Simulation summary

Q: What does LDA on r2SCAN+rVV10 geometries give for a freestanding HfO2 membrane with (011) faces and 8 cation layers, derived from the polar oIII polymorph (Pca2_1) (peroxide-type oxygen adsorption on both sides, 3 O per side per 37 Å² cell, polar c-axis) (remark: not checked against measurements)?
A: The relative energy of the parent bulk polymorph, referenced to bulk monoclinic P21/c is 48.6 meV per cation and the vacuum level on the side the polarization points toward minus that on the opposite side is -1.10 eV.

Q: What does r2SCAN-D4//ωB97X-D3(BJ) give for the gas-phase abstraction Ru(EtCp)(dmpd) + H → Ru(cyclo[C(CH2CH2)CHCHCHCH])(dmpd) + H2 (dmpd: 2,4-dimethylpentadienyl) (remark: the same calculation in ωB97M-V missed its lab check on activation energies; the saddle lies below the separated products)?
A: The activation enthalpy at 298 K relative to the separated reactants on the doublet surface is 8.6 kJ mol⁻¹.

Q: What does PW6B95-D3(BJ)//ωB97X-D3(BJ) give for the gas-phase ligand exchange Rh(CH2CHCH2)3 + BH3 → RhH(CH2CHCH2)2 + BH2CH2CHCH2 (remark: not checked against measurements)?
A: The ΔH of reaction at 298 K is 0.4 kJ mol⁻¹.

Task: estimate the r²SCAN result for an O atom (bonded to 3 In and 1 Zn; 2.89 Å from the defect) at interstitial H (charge -1; as H on metal; nearest metals Zn at 1.7 Å, In at 1.9 Å, Zn at 2.5 Å, Ga at 3.0 Å and In at 3.1 Å) in amorphous In-Ga-Zn-O (In:Ga:Zn = 3:1:1) (remark: not checked against measurements; a learned potential made the glass; usually not the lowest form at this charge; without the cell's charged background, about 0.2 eV higher per unit of positive charge; with the core hole its sign may differ).
Answer: O 1s BE shift (initial state only) vs. mean O BE of the defect-free film 0.30 eV and initial-state chemical shift of the O 1s XPS binding energy from the same atom's defect-free value -0.06 eV

Q: What does HSE give for interstitial H near the interface of pseudomorphic Al0.25Ga0.75N on GaN(0001) (2.5 Å into the Al0.25Ga0.75N from interface 1, the Ga face, (0001), of GaN against Al0.25Ga0.75N, bonded to 1 N at charge +1, bonded to 3 Ga at charge -1, Fermi level at the VBM of GaN, against H2 molecules) (remark: one site in one model; not checked against measurements)?
A: The E_form(q = +1) is -0.58 eV, the E_form(q = 0) is 3.00 eV and the E_form(q = -1) is 4.91 eV.

Task: estimate the B2GP-PLYP-D3(BJ)//ωB97X-D3(BJ) result for the gas-phase ion-pair formation e⁻ + 4-MeC6H4NH2 → C7H8N⁺ (SMILES Cc1ccc([NH])cc1) + H⁻ + e⁻ (parent molecule: 4-methylaniline) (remark: not checked against measurements).
Answer: 0 K thermochemical threshold energy 10.81 eV

Q: What does optB88-vdW//r2SCAN+rVV10 give for the reaction AlMe2(OiPr) → AlMe2* + OiPr* (AlMe2(OiPr) = isopropoxodimethylaluminium) on clean (100)-oriented TiN surface (1.16 nm² surface unit cell) (remark: r2SCAN+rVV10 missed its lab check on barriers)?
A: The activation barrier relative to the adsorbed state is 2.01 eV and the apparent activation energy relative to the separated reactants is -0.63 eV.

Q: What does B2GP-PLYP-D3(BJ)//ωB97X-D3(BJ) give for dissociative electron attachment to gas-phase IrOCl yielding IrCl⁻ + O (remark: not checked against measurements; a ground state's spin is unsure)?
A: The 0 K thermochemical threshold energy is 3.72 eV.

Q: What does r2SCAN-D4/SMD//B3LYP-D4 with no outer waters give for the reaction [Au(H2O)2]⁺ + C6H4N3⁻ ⇌ [Au(C6H4N3)(H2O)] + H2O in water (ligand, in any protonation state: benzotriazole) (remark: the same calculation in ωB97M-V/SMD missed its lab check; the method's mean absolute error on like measurements is 8.8 log units)?
A: The log stability constant (log₁₀ K) at 25 °C is 20.4.

Q: What does r²SCAN give for an O atom (bonded to 2 In, 1 Ga and 1 Zn; 3.23 Å from the defect) at an O vacancy (charge +2; the missing O was bonded to 4 In; nearest metals In at 2.4 Å, In at 2.6 Å, In at 2.6 Å, In at 2.7 Å and Ga at 3.8 Å) in amorphous In-Ga-Zn-O (In:Ga:Zn = 3:2:1) (remark: not checked against measurements; a learned potential made the glass; without the cell's charged background, about 0.2 eV higher per unit of positive charge; with the core hole its sign may differ)?
A: The O 1s BE shift (initial state only) vs. mean O BE of the defect-free film is -0.13 eV and the initial-state chemical shift of the O 1s XPS binding energy from the same atom's defect-free value is 0.15 eV.

Q: What does ωB97M-V//r2SCAN+rVV10 with a CCSD(T) cluster correction give for the etch step (*O)2SiF2 + HCl(g) → (*O)SiClF2 + *OH (HCl breaking the Si-O back bond; once the site has reacted with 1 HF) on amorphous SiO2 with 4.1 OH per nm² (at a site where one Si atom starts bonded to F at 1.57, F at 1.58, O at 1.59, O at 1.61 Å, 1.45 nm² cell) (remark: r2SCAN+rVV10 missed its lab check on barriers; one patch of a glass that a learned potential made; one site of one small amorphous model; the surface is metastable, as it has a lower form)?
A: The E_a from the adsorbed state is 1.57 eV, the E_TS relative to the separated reactants is 1.20 eV and the energy barrier for the back reaction is 1.11 eV.

Task: estimate the transition-state theory on RPBE result for a single Ru adatom on Mo-substituted Co(0001) (Mo in 1/4 of the top layer) (remark: not checked against measurements; functionals disagree on its spin; the added element's arrangement is assumed).
Answer: per-path rate constant for hopping in the lowest-barrier direction at 25 °C 8e+08 s⁻¹, per-path rate constant for hopping in the lowest-barrier direction at 100 °C 4.1e+09 s⁻¹, per-path rate constant for hopping in the lowest-barrier direction at 250 °C 2.6e+10 s⁻¹ and per-path rate constant for hopping in the lowest-barrier direction at 400 °C 7.4e+10 s⁻¹

Q: What does GGA-PBEsol give for silver cluster containing 5 atoms, supported on tantalum(110) (lowest-energy geometry found, no chemical reaction with the support) (remark: the same calculation in r2SCAN+rVV10 missed its lab check)?
A: The per-atom dissociation energy of the supported cluster into isolated adatoms is 0.05 eV, the energy to remove one atom from the cluster as an isolated adatom is 0.08 eV, the per-atom energy with the bulk metal as zero is -0.32 eV, the E_b = (E_slab + n E_atom − E_cluster/slab)/n is 3.40 eV and the ΔE of fission into supported clusters of size 3 and 2 is 0.12 eV.

Task: estimate the ωB97M-V//ωB97X-D3(BJ) result for the gas-phase dissociative electron attachment e⁻ + SeOF2 → SeF2 + O⁻ (remark: not checked against measurements).
Answer: 0 K thermochemical threshold energy 2.93 eV

Q: What does rev-vdW-DF2 give for the reaction CHNH* → CNH* + H* on Co/Si-terminated CoSi(100) (remark: this method missed its lab check)?
A: The activation energy (E_a) relative to the adsorbed reactant state is 0.93 eV.

Q: What does r2SCAN ΔSCF give for a B–vacancy defect pair (B_C–v_C) in 4H-silicon carbide (4H polytype, charge +1, on the C site with 4 Si at 1.89 Å, atom: C with 4 Si at 1.84 to 1.93 Å, 3.1 Å from the defect) (remark: such values missed their lab check)?
A: The C 1s BE shift referenced to the same crystallographic site in the pristine host is 0.64 eV, the C 1s core-level binding energy shift relative to the average over C sites in the perfect crystal is 0.61 eV, the C 1s initial-state CLS vs. the equivalent site in defect-free bulk is 0.74 eV and the screening contribution to the C 1s binding-energy shift with respect to the corresponding site in the pristine crystal is -0.10 eV.

Task: estimate the r2SCAN+rVV10 result for hydroxylated bixbyite In2O3(111) (3.4 bridging OH nm⁻²) after exchange of 0.6 OH nm⁻² for Br (surface unit cell of 1.78 nm²) (remark: from a provisional projection).
Answer: initial mean ICOHP of intact In–O backbonds, surface In later bonded to 1 added Br -3.42 eV and final-state average ICOHP of the unbroken back bonds to O of surface In atoms having 1 added Br neighbors -3.52 eV

Task: estimate the TASK on r2SCAN+rVV10 geometries result for 2H-MoSe2 (P63/mmc) doped on the Se site to Cl/(Cl + Se) = 6.25% (2.0×10²¹ cm⁻³) (bulk layered material, ordered neutral dopants, lattice constants fixed at pristine r2SCAN+rVV10 values, SOC neglected) (remark: not checked against measurements; its carriers are neither clearly free nor bound).
Answer: change in VBM energy due to doping, with the host atom cores as reference -0.057 eV, spectral weight retained by the valence band edge 97 %, Cl-projected weight of the valence-band edge 0.5 % and minority-minus-majority spin splitting of the valence band maximum (VBM) 0.087 eV

Task: estimate the rev-vdW-DF2 on r2SCAN+rVV10 geometries result for single Co atom on free-standing ML 1T-HfSe2 with a top-bottom Se vacancy pair at the shortest possible separation (remark: not checked against measurements; the empty opening is metastable; leaving the opening costs more).
Answer: energy barrier for passing through the monolayer from the landing site 1.29 eV

Q: What does r2SCAN+rVV10 give for a single O adatom on monolayer WSe2 (remark: this method missed its lab check on barriers; the saddle lies beneath the surface)?
A: The adatom migration barrier for hopping in the most favorable direction is 2.374 eV.

Q: What does rev-vdW-DF2//r2SCAN+rVV10 give for the reaction Cl* + H* → HCl(g) (recombinative desorption) at the two atoms of one dimer (Si-Cl and Si-H) on H-terminated Si0.75Ge0.25(001)-(2×1) apart from the reaction site (surface cell area 2.41 nm²) (remark: r2SCAN+rVV10 missed its lab check on barriers; no saddle was found; one random arrangement of the alloy)?
A: The energy barrier is 2.77 eV.

Task: estimate the scalar-relativistic r2SCAN result for an isolated pair of neutral Ga and Ge atoms (lowest electronic state found, spin-unrestricted).
Answer: N_α − N_β at R = 2 Å 3 and N_α − N_β at R = 2.2 Å 3

Q: What does rev-vdW-DF2 give for Zn in place of one Al atom 2.1 Å below the Al/Co-terminated CoAl(110) surface (remark: run without spin, though it may be magnetic)?
A: The Δz of Zn from the topmost clean-surface atoms (positive outward) is -2.14 Å, the off-centre displacement of the zinc atom is 0.02 Å, the distance from the zinc atom to its nearest cobalt neighbor is 2.41 Å, the distance from the zinc atom to its nearest aluminum neighbor is 2.81 Å, the partial charge on Zn from Bader analysis is 0.09 e and the largest host-lattice atomic displacement u_max is 0.02 Å.

Q: What does r2SCAN-D4//ωB97X-D3(BJ) give for the gas-phase dissociative electron attachment e⁻ + LuOCl → LuCl + O⁻ (remark: not checked against measurements)?
A: The 0 K thermochemical threshold energy is 4.64 eV.

Q: What does r²SCAN give for a Sn substitutional on Ru in ruthenium aluminide (Pm-3m) (chemical potentials bounded by the elemental phases or spontaneous vacancy formation, competing compounds not considered) (remark: not checked against measurements; may not be converged with the cell's size)?
A: The solution energy of Sn under Ru-rich conditions, relative to bulk Sn is 1.03 eV and the solution energy of Sn under Al-rich conditions, relative to bulk Sn is -0.39 eV.

Task: estimate the r²SCAN result for a Ga substitutional on Al in scandium trialuminide (Pm-3m) (chemical potentials bounded by the elemental phases or spontaneous vacancy formation, competing compounds not considered) (remark: not checked against measurements).
Answer: solution energy of Ga under Al-rich conditions, relative to bulk Ga -0.06 eV and solution energy of Ga under Sc-rich conditions, relative to bulk Ga -0.72 eV

Task: estimate the PBE0-D3(BJ)//ωB97X-D3(BJ) result for the gas-phase ion-pair formation e⁻ + SiH2(NMe3) → SiH(NMe3)⁺ + H⁻ + e⁻ (remark: not checked against measurements).
Answer: 0 K thermochemical threshold energy 8.63 eV

Task: estimate the PBEsol on r2SCAN+rVV10 geometries result for a free-standing (112) film of 4 cation layers cut from anatase (I41/amd) TiO2 (bare) (remark: not checked against measurements; these methods wrongly put other TiO2 phases below rutile).
Answer: relative energy E_rel (bulk P42/mnm rutile = 0) 330.5 meV per cation and relative energy of the corresponding bulk phase (bulk rutile, P42/mnm, taken as zero) -63.4 meV per cation

Q: What does LAK on r2SCAN geometries give for an O atom (bonded to 2 In and 1 Ga; 3.45 Å from the defect) at an O vacancy (charge +2; the missing O was bonded to 3 In; nearest metals In at 2.3 Å, In at 2.5 Å, In at 2.7 Å, Ga at 3.3 Å and Ga at 3.9 Å) in amorphous In-Ga-Zn-O (In:Ga:Zn = 1:2:1) (remark: such values missed their lab check; a learned potential made the glass)?
A: The NQCC C_Q for ¹⁷O is 5.19 MHz.

Task: estimate the HSE result for a Zn substitutional on Ga in wurtzite gallium(III) nitride (charge state -1).
Answer: on-site spring constant k_min of zinc in the most compliant direction 11.3 eV/Å², intermediate principal on-site spring constant k_mid of zinc 11.6 eV/Å² and Zn self-force constant along the stiffest principal axis 11.6 eV/Å²

Q: What does RPBE-D3//r2SCAN+rVV10 give for atomic F adsorbed on chlorinated α-Al2O3(0001), with 5.1 terminal Cl and 5.1 bridging OH per nm² (coverage 0.73 per nm², reacted: on 1 Al, Cl came loose from the slab, and in the surface 1 Al-Cl bond opened) (remark: not checked against measurements; other products may be lower)?
A: The reactive adsorption energy relative to the gas-phase molecule (negative = exothermic) is -2.29 eV.

Task: estimate the r2SCAN + defect scattering theory result for antisite Os on the Al sublattice in Os2Al3 (I4/mmm) (Wyckoff position 2a of Al) (remark: not checked against measurements).
Answer: orientationally averaged specific residual resistivity (dilute limit) 57.5 μΩ cm per at.%, dρ_0,a/dc (c → 0) 32.9 μΩ cm per at.% and c-axis residual resistivity per atomic percent in the dilute limit 107 μΩ cm per at.%